Simulation summary

Q: What does DFT-r2SCAN give for In on Hf's site next to Ti on Hf's site in monoclinic HfO2 (P21/c) (in its lowest form at each charge) (remark: the pair may not be bound; the supercell may bias an open shell's anisotropy; not checked against measurements)?
A: The rate of change of the formation energy with equibiaxial tensile strain in (001), charge -3, Fermi level at the top of the valence band is -173 meV/% and the strain coefficient of the formation energy for uniaxial stress along [100], tension positive, charge state q = -3, EF = VBM is -169 meV/%.

Q: What does HSEsol give for aluminum-site hafnium paired with aluminum-site magnesium in alpha-alumina (in its lowest form at each charge) (remark: the supercell may bias an open shell's anisotropy; not checked against measurements)?
A: The rate of change of the formation energy with equibiaxial tensile strain in (001), charge +1, Fermi level at the top of the valence band is -342 meV/%, the minimum ∂E_form/∂ε over orientations, uniaxial tension along [100] with lateral relaxation, charge state +1, Fermi level at Ev is -136 meV/% and the upper limit over orientations of the formation energy vs. tensile strain slope, uniaxial stress along [100], charge +1, Fermi energy at the valence band edge is -109 meV/%.